DFT results

PBEsol run on BaTiO3 crystallized in a perovskite lattice, film orientation: (110), biaxial strain: 0%, space group: R3m, axes: pseudocubic with a ≤ b, single domain, fixed strain, 0 K (remark: the same calculation in r2SCAN+rVV10 missed its lab check; the cell is polar, so this may be a frozen ferroelectric's response) finished: effective dielectric constant perpendicular to the film plane over a ±1 MV/cm field range = 44.8, polarisation response to a 1 MV/cm field normal to the film, in the less polarisable sense = 3.45 μC/cm², stored energy density at an out-of-plane field of 1 MV/cm in the stiffer direction = 1.66 J/cm³
r²SCAN+rVV10 with PBEsol's Born charges and ε∞ run on perovskite SrTiO3:Zr (1 Zr_Ti per 4 f.u.), single-domain (001) thin film, +1% in-plane biaxial strain, P1 structure, pseudocubic notation with a ≤ b, 0 K, strain held fixed (remark: this method missed its lab check; for one orientation of the dopants; seems to include a switch that may be irreversible; the cell is polar, so this may be a frozen ferroelectric's response; omits the quantum motion that keeps real SrTiO3 non-polar) finished: effective dielectric constant perpendicular to the film plane over a ±1 MV/cm field range = 175, polarisation response to a 1 MV/cm field normal to the film, in the less polarisable sense = 4.10 μC/cm², stored energy density at an out-of-plane field of 1 MV/cm in the stiffer direction = 1.98 J/cm³
PBEsol run on perovskite KNbO3, (001) film at +3% biaxial strain, space group Amm2, pseudocubic axes a ≤ b, single domain at 0 K and fixed strain (remark: the same calculation in r2SCAN+rVV10 missed its lab check; the cell is polar, so this may be a frozen ferroelectric's response) finished: effective dielectric constant perpendicular to the film plane over a ±1 MV/cm field range = 58.1, out-of-plane polarization change ΔP_⊥ under an applied field of 1 MV/cm = 5.06 μC/cm², energy stored per unit volume at a through-thickness field of 1 MV/cm = 2.49 J/cm³
PBEsol run on TiO2 (anatase), (101) layer, -1% equibiaxial strain, C2/m monodomain, undistorted anatase axes, constant-strain conditions at 0 K (remark: the same calculation in r2SCAN+rVV10 missed its lab check) finished: effective dielectric constant perpendicular to the film plane over a ±1 MV/cm field range = 64.4, out-of-plane polarization change ΔP_⊥ under an applied field of 1 MV/cm = 5.62 μC/cm², energy stored per unit volume at a through-thickness field of 1 MV/cm = 2.78 J/cm³
r²SCAN+rVV10 with PBEsol's Born charges and ε∞ run on anatase TiO2 with 1 Pb for Ti and 1 O vacancy in 12 formula units, lowest arrangement found, stress-free, space group P1, the ideal anatase cell's axes a ≤ b, single domain at 0 K and fixed strain (remark: this method missed its lab check; the anatase cell is partly reconstructed) finished: b-axis relative permittivity between −1 and +1 MV/cm = 44.0, P_ind along b (E = 1 MV/cm, stiffer sense) = 3.72 μC/cm², stored energy density U under an electric field of 1 MV/cm in the less polarizable sense along b = 1.84 J/cm³, b-axis polarisation at 1 MV/cm relative to zero field (softer sense) = 3.89 μC/cm², volumetric capacitive energy density at 1 MV cm⁻¹ along b, for the field sign giving the larger induced polarization = 1.96 J/cm³
LDA run on perovskite SrHfO3 with 1 Al_Hf and 1 Ta_Hf substitutions in 8 formula units, lowest arrangement found, stress-free, space group P-1, pseudocubic axes a ≤ b ≤ c, single domain at 0 K and fixed strain (remark: not checked against measurements) finished: effective dielectric constant along the c axis over a ±1 MV/cm field range = 37.9, c-axis induced polarization at E = 1 MV/cm = 3.27 μC/cm², energy stored per unit volume in a 1 MV/cm field parallel to c = 1.63 J/cm³
PBEsol run on rutile TiO2 with 1 Ge for Ti in 16 formula units, stress-free, space group Fmmm, the ideal rutile cell's axes a ≤ b, single domain at 0 K and fixed strain (remark: the same calculation in r2SCAN+rVV10 missed its lab check; undoped rutile TiO2 comes out much too soft) finished: effective dielectric constant along the c axis over a ±1 MV/cm field range = 291, c-axis induced polarization at E = 1 MV/cm = 25.65 μC/cm², energy stored per unit volume in a 1 MV/cm field parallel to c = 9.54 J/cm³
PBEsol run on rutile TiO2 with 1 Bi_Ti and 1 H_i per 8-f.u. cell, lowest-energy arrangement identified, unstressed, P1, a ≤ b in the ideal rutile setting, single-domain constant-strain response at 0 K (remark: the same calculation in r2SCAN+rVV10 missed its lab check; the cell is polar, so this may be a frozen ferroelectric's response; undoped rutile TiO2 comes out much too soft) finished: effective dielectric constant along the c axis over a ±1 MV/cm field range = 70.5, induced polarization at 1 MV/cm in the stiffer direction along the c axis = 6.13 μC/cm², energy storage density at 1 MV/cm in the stiffer direction along the c axis = 3.03 J/cm³, induced dipole moment per unit volume at 1 MV/cm along +c or −c, whichever is dielectrically softer = 6.17 μC/cm², stored energy density at 1 MV/cm along c (softer field polarity) = 3.08 J/cm³
LDA run on TiO2 in the rutile structure, monodomain P1 film, (101) orientation, epitaxially clamped to MoO2, axes of the rutile aristotype, constant-strain response at 0 K (remark: the same calculation in r2SCAN+rVV10 missed its lab check; undoped rutile TiO2 comes out much too soft) finished: effective dielectric constant perpendicular to the film plane over a ±1 MV/cm field range = 161, polarisation response to a 1 MV/cm field normal to the film, in the less polarisable sense = 13.95 μC/cm², stored energy density at an out-of-plane field of 1 MV/cm in the stiffer direction = 7.18 J/cm³
r²SCAN+rVV10 with PBEsol's Born charges and ε∞ run on Sc/Ta co-substituted anatase TiO2 with 4 Sc and 4 Ta on the Ti sublattice per 8 f.u., lowest-energy configuration found, relaxed to zero stress, space group P2/c, parent anatase axes with a ≤ b, single domain at 0 K and constant strain (remark: this method missed its lab check) finished: b-axis relative permittivity between −1 and +1 MV/cm = 15.7, field-induced polarization along b at 1 MV/cm = 1.30 μC/cm², energy-storage density W at E = 1 MV/cm (E ∥ b) = 0.65 J/cm³
r²SCAN+rVV10 with PBEsol's Born charges and ε∞ run on anatase TiO2 with 3 Ga for Ti and 1 interstitial Ga in 12 formula units, lowest arrangement found, stress-free, space group P1, the ideal anatase cell's axes a ≤ b, single domain at 0 K and fixed strain (remark: this method missed its lab check) finished: relative permittivity ε_r in the a direction from the D–E chord between ±1 MV/cm = 46.5, induced dipole moment per unit volume along a at 1 MV/cm (stiffer bias polarity) = 3.86 μC/cm², energy-storage density W at E = 1 MV/cm (E ∥ a, stiffer sense) = 1.87 J/cm³, electric-field-induced polarisation at 1 MV/cm along the softer of the ±a directions = 4.20 μC/cm², energy storage density (ESD) at 1 MV/cm in the softer of the ±a directions = 2.07 J/cm³
PBEsol run on perovskite cell of 8 SrTiO3 units with co-substitution of 1 Ti by Ga and 1 O by F, most favorable arrangement found, cell and ions relaxed, space group Pm, pseudo-cubic axes with a ≤ b ≤ c, monodomain fixed-strain response at 0 K (remark: the same calculation in r2SCAN+rVV10 missed its lab check; the cell is polar, so this may be a frozen ferroelectric's response; its symmetry isn't settled; omits the quantum motion that keeps real SrTiO3 non-polar) finished: b-axis relative permittivity between −1 and +1 MV/cm = 156, field-induced polarization along b at 1 MV/cm = 13.74 μC/cm², energy-storage density W at E = 1 MV/cm (E ∥ b) = 5.48 J/cm³
LDA run on anatase TiO2 with 1 Gd for Ti and 1 Ta for Ti in 8 formula units, lowest arrangement found, stress-free, space group P1, the ideal anatase cell's axes a ≤ b, single domain at 0 K and fixed strain (remark: the same calculation in r2SCAN+rVV10 missed its lab check; the cell is polar, so this may be a frozen ferroelectric's response) finished: b-axis relative permittivity between −1 and +1 MV/cm = 69.1, P_ind along b (E = 1 MV/cm, stiffer sense) = 5.94 μC/cm², stored energy density U under an electric field of 1 MV/cm in the less polarizable sense along b = 2.65 J/cm³, b-axis polarisation at 1 MV/cm relative to zero field (softer sense) = 6.12 μC/cm², volumetric capacitive energy density at 1 MV cm⁻¹ along b, for the field sign giving the larger induced polarization = 2.76 J/cm³
PBEsol run on (Al, Cl) co-doped anatase TiO2 (2 Al_Ti + 2 Cl_O in 8 f.u.), lowest-energy configuration found, relaxed to zero stress, space group P-1, parent anatase axes with a ≤ b, single domain at 0 K and constant strain (remark: the same calculation in r2SCAN+rVV10 missed its lab check) finished: b-axis relative permittivity between −1 and +1 MV/cm = 20.6, field-induced polarization along b at 1 MV/cm = 1.74 μC/cm², energy-storage density W at E = 1 MV/cm (E ∥ b) = 0.86 J/cm³
LDA run on perovskite CaTiO3 supercell of 8 formula units with 2 Ti replaced by Ga and 1 O removed, most favorable arrangement found, cell and ions relaxed, space group Pm, pseudo-cubic axes with a ≤ b ≤ c, monodomain fixed-strain response at 0 K (remark: the same calculation in r2SCAN+rVV10 missed its lab check; the cell is polar, so this may be a frozen ferroelectric's response; r2SCAN+rVV10 overestimates undoped CaTiO3's permittivity) finished: effective dielectric constant along the c axis over a ±1 MV/cm field range = 99.8, c-axis induced polarization at E = 1 MV/cm = 8.74 μC/cm², energy stored per unit volume in a 1 MV/cm field parallel to c = 4.01 J/cm³
LDA run on perovskite SrTiO3:Ce (1 Ce_Ti per 8 f.u.), stress-free, space group R3, pseudocubic axes a ≤ b ≤ c, single domain at 0 K and fixed strain (remark: the same calculation in r2SCAN+rVV10 missed its lab check; the cell is polar, so this may be a frozen ferroelectric's response; omits the quantum motion that keeps real SrTiO3 non-polar) finished: effective dielectric constant along the c axis over a ±1 MV/cm field range = 52.1, induced polarization at 1 MV/cm in the stiffer direction along the c axis = 3.95 μC/cm², energy storage density at 1 MV/cm in the stiffer direction along the c axis = 1.90 J/cm³, induced dipole moment per unit volume at 1 MV/cm along +c or −c, whichever is dielectrically softer = 5.10 μC/cm², stored energy density at 1 MV/cm along c (softer field polarity) = 2.68 J/cm³
PBEsol run on perovskite SrTiO3 with 2 Nb for Ti and 1 Sr vacancy in 8 formula units, lowest arrangement found, stress-free, space group P2, pseudocubic axes a ≤ b ≤ c, single domain at 0 K and fixed strain (remark: the same calculation in r2SCAN+rVV10 missed its lab check; the cell is polar, so this may be a frozen ferroelectric's response; omits the quantum motion that keeps real SrTiO3 non-polar) finished: b-axis relative permittivity between −1 and +1 MV/cm = 220, field-induced polarization along b at 1 MV/cm = 19.38 μC/cm², energy-storage density W at E = 1 MV/cm (E ∥ b) = 7.01 J/cm³
LDA run on LaScO3 crystallized in a perovskite lattice, monodomain Pnma phase, (001) film biaxially strained by 0%, pseudocubic setting with a ≤ b, fixed-strain response at 0 K (remark: not checked against measurements) finished: effective dielectric constant perpendicular to the film plane over a ±1 MV/cm field range = 29.5, out-of-plane polarization change ΔP_⊥ under an applied field of 1 MV/cm = 2.52 μC/cm², energy stored per unit volume at a through-thickness field of 1 MV/cm = 1.26 J/cm³
r²SCAN+rVV10 with PBEsol's Born charges and ε∞ run on CaTiO3 crystallized in a perovskite lattice, (001) film clamped to the lattice of SrVO3, space group P21/m, pseudocubic axes a ≤ b, single domain at 0 K and fixed strain (remark: this method missed its lab check; r2SCAN+rVV10 overestimates undoped CaTiO3's permittivity) finished: effective dielectric constant perpendicular to the film plane over a ±1 MV/cm field range = 178, out-of-plane polarization change ΔP_⊥ under an applied field of 1 MV/cm = 15.71 μC/cm², energy stored per unit volume at a through-thickness field of 1 MV/cm = 5.76 J/cm³
LDA run on SrTiO3 (perovskite, 4 f.u.) with Al-for-Ti substitution (×1) and interstitial H (×1), most favorable arrangement found, cell and ions relaxed, space group P1, pseudo-cubic axes with a ≤ b ≤ c, monodomain fixed-strain response at 0 K (remark: the same calculation in r2SCAN+rVV10 missed its lab check; the cell is polar, so this may be a frozen ferroelectric's response; omits the quantum motion that keeps real SrTiO3 non-polar) finished: b-axis relative permittivity between −1 and +1 MV/cm = 108, P_ind along b (E = 1 MV/cm, stiffer sense) = 8.90 μC/cm², stored energy density U under an electric field of 1 MV/cm in the less polarizable sense along b = 3.55 J/cm³, b-axis polarisation at 1 MV/cm relative to zero field (softer sense) = 10.01 μC/cm², volumetric capacitive energy density at 1 MV cm⁻¹ along b, for the field sign giving the larger induced polarization = 3.95 J/cm³
LDA run on perovskite SrTiO3:Ca (3 Ca_Sr per 8 f.u.), one quasi-random cell, stress-free, space group Pm, pseudocubic axes a ≤ b ≤ c, single domain at 0 K and fixed strain (remark: the same calculation in r2SCAN+rVV10 missed its lab check; the perovskite cell's tilts and polarity may come from its cation order; the cell is polar, so this may be a frozen ferroelectric's response; omits the quantum motion that keeps real SrTiO3 non-polar) finished: relative permittivity ε_r in the a direction from the D–E chord between ±1 MV/cm = 173, ΔP_a at E = 1 MV/cm = 15.20 μC/cm², ESD at 1 MV/cm along a = 6.23 J/cm³
LDA run on (Sc, Cl) co-doped anatase TiO2 (2 Sc_Ti + 2 Cl_O in 8 f.u.), minimum-energy configuration among those examined, no residual stress, sp. gr. P1, anatase parent-cell axes (a ≤ b), monodomain at constant strain and 0 K (remark: the same calculation in r2SCAN+rVV10 missed its lab check) finished: b-axis relative permittivity between −1 and +1 MV/cm = 33.2, P_ind along b (E = 1 MV/cm, stiffer sense) = 2.85 μC/cm², stored energy density U under an electric field of 1 MV/cm in the less polarizable sense along b = 1.42 J/cm³, b-axis polarisation at 1 MV/cm relative to zero field (softer sense) = 2.86 μC/cm², volumetric capacitive energy density at 1 MV cm⁻¹ along b, for the field sign giving the larger induced polarization = 1.42 J/cm³
PBEsol run on rocksalt MgO with 4 Mg replaced by Ca in a supercell of 16 formula units, single stress-free SQS, space group P1, pseudocubic axes a ≤ b ≤ c, single-domain response at 0 K and constant strain (remark: not checked against measurements; r2SCAN+rVV10 misses the rise in permittivity seen in real (Be,Mg)O films) finished: effective dielectric constant along the c axis over a ±1 MV/cm field range = 16.3, c-axis induced polarization at E = 1 MV/cm = 1.35 μC/cm², energy stored per unit volume in a 1 MV/cm field parallel to c = 0.67 J/cm³
PBEsol run on perovskite SrHfO3, (001) film at -1% biaxial strain, space group P21/m, pseudocubic axes a ≤ b, single domain at 0 K and fixed strain (remark: not checked against measurements) finished: effective dielectric constant perpendicular to the film plane over a ±1 MV/cm field range = 31.4, out-of-plane polarization change ΔP_⊥ under an applied field of 1 MV/cm = 2.69 μC/cm², energy stored per unit volume at a through-thickness field of 1 MV/cm = 1.35 J/cm³